D023 ZrAl3 [I4/mmm], (114) surface, ending in ZrAl3 over ZrAl3 / DFT (r2SCAN) / outward relaxation of surface Zr atoms relative to the slab center: -0.06 Å
BN [F-43m], hole self-trapping / DFT (r2SCAN) (remark: no self-trapped carrier was found) / polaron self-trapping energy: 0.00 eV
AuBi3O6 [P2/m], (110) slab, terminated by O over O and O, from the bulk band edges / hybrid DFT (HSE06) / electron affinity: 3.74 eV
Al2Li3 [R-3m], (01-12) slab, terminated by Li over Al / DFT (r2SCAN) / work function Φ: 3.31 eV